Formula & Theory & Ideal work of separation [J/m²] & d$_{min}$ (film–substrate) [angstrom] & Dipole-induced potential shift at the interface [eV] \\
\hline
P63/mmc MoSe2(0001) on F-43m ZnTe(110) & r2SCAN+rVV10 & 0.211 & 3.61 & 0.0776 \\